Simulation summary

| formula | system | method | remark | segregation energy from a substitutional site in bulk CoSi2 (negative if bound) (most stable site) [eV] |
|---|---|---|---|---|
| Cl substituting for Co at the Σ5 (310)[001] symmetric tilt grain boundary in fluorite CoSi2 | one solute atom per 0.89 nm² | DFT (PBEsol) | not checked against measurements | -0.60 |